Calculated properties

W-Mn compound WMn2 (space group Fd-3m, No. 227), neutral W antisite on the Mn site, calculated in a cell of 24 atoms by DFT-PBEsol → N(E) within ~0.4 eV of EF 1.237 states/eV per atom
scandium aluminum nitride (ScAlN2) (space group Pmc21, No. 26), neutral Al self-interstitial, 32-atom supercell, referenced to the pure elements by PET-OMat-S (machine-learned potential) (remark: doubtful: it relaxed to a cell whose proportions differ from the given one's by over 8%) → defect formation enthalpy ΔHf 4.55 eV
bismuth selenide (BiSe2) (space group C2/m, No. 12) by r2SCAN+D3(BJ) → calculated E_gap 0.96 eV
MgCdO2 (space group Pmmn) by HSEsol → calculated E_gap 2.46 eV
Ba2Ag2CoO2Se2 (space group I4/mmm), (100) surface, 8.1 Å film by DFT-HSE06 (remark: doubtful: the cells may be in different spin or electronic states, so their differences needn't come from the stated change) → VBM depth below vacuum 3.83 eV
Co-Ni-Cu-Al compound Co2Ni3Cu2Al7 (space group Amm2, No. 38) by DFT-r2SCAN → N(E) within ~0.4 eV of EF 0.369 states/eV per atom
Hf4TiS10 (space group P-3m1), neutral S interstitial, 45-atom cell, from the pure elements by r2SCAN+D3(BJ)-ATM → defect formation enthalpy ΔHf 1.53 eV
In6GaNAs6 (space group Cm, No. 8), neutral In monovacancy (site 5 of 6), calculated in a cell of 42 atoms by DFT-HSE06 (remark: doubtful: the moment doesn't fit the electron count, so bands are partly filled on this k-mesh) → calculated HOMO-LUMO energy gap ΔEHL 0.000 eV, net spin magnetic moment per cell 1.494 Bohr magnetons, maximum site-projected spin moment 0.128 Bohr magnetons
lanthanum yttrium antimonide (La5YSb6) (space group C2/m, No. 12) by PET-OMAD-S (machine-learned potential) → lowest zone-center optical phonon frequency (negative if imaginary) 28.84 cm⁻¹
Y-Au-Ga compound Y3Au2Ga (space group P4/mmm, No. 123) by PET-OMat-S (machine-learned potential) → atomic volume 23.2 Å^3/atom
PdAg15 (space group P-6m2), neutral Ag vacancy (site 1 of 5), 32-atom cell, Ag-rich by MACE-MPA-0 (machine-learned potential) → defect formation enthalpy ΔHf 0.67 eV
BaCo2P2O8 (space group R-3, No. 148), neutral P antisite on the Co site, 52-atom supercell, referenced to the pure elements by DFT-PBEsol → defect formation enthalpy ΔHf 1.42 eV
YAlCO (space group P63mc), neutral O vacancy, 32-atom cell by r2SCAN+D3(BJ)-ATM → calculated largest energy gap near the Fermi level 0.918 eV, calculated HOMO-LUMO energy gap ΔEHL 0.918 eV
VCr3Mo2Ge2 (space group C2) by DFT-HSE06 → N(E) within ~0.4 eV of EF 0.464 states/eV per atom
scandium silver arsenide (ScAgAs2), (101)-cut slab, ca. 11 Å thick, in the ordered crystal's own setting by DFT-HSE06 → electron work function 3.42 eV
YbCr2Si2 (space group I4/mmm), (100) surface, 3.7 Å film by DFT-r2SCAN (remark: 4f levels left out) → calculated E_gap 0.00 eV
RhSeI (space group P21/m, No. 11) by r2SCAN+D3(BJ) → heat of formation -0.54 eV per atom
Sc-Au-Ag compound ScAuAg, (110)-cut slab, roughly 7 angstroms thick by HISS → N(E) within ~0.2 eV of EF 0.503 states/eV per atom
Mg-Zr-Fe-Rh compound Mg2ZrFeRh4 (space group P4/mmm, No. 123) by optB88-vdW → N(E) within ~0.4 eV of EF 0.423 states/eV per atom, degree of spin polarisation around EF -18.10 %, maximum site-projected spin moment 3.159 Bohr magnetons
La2Pd6Sn (space group P-3m1), (10-11) surface, 15.4 Å film by DFT-HSE06 (remark: doubtful: it includes the strain energy of another functional's geometry) → surface energy γ 1.09 J m-2
La3Pd6Zn2Al (space group P-3m1) by DFT-HSE06 → calculated E_gap 0.00 eV
gallium aluminum nitride (GaAlN2) (space group Pna21, No. 33), (0 1 0) slab, 12.6 Å thick layer by TASK → VBM depth below vacuum 5.90 eV
CsVSSe2 (space group P-1, No. 2) by SOGGA (remark: doubtful: it includes the strain energy of another functional's geometry) → heat of formation -0.89 eV per atom
ikunolite (Bi4S3), Se on the S site (6-fold site), 1/12 substitution by HSE06+D3(BJ) → N(E) within ~0.4 eV of EF 0.141 states/eV per atom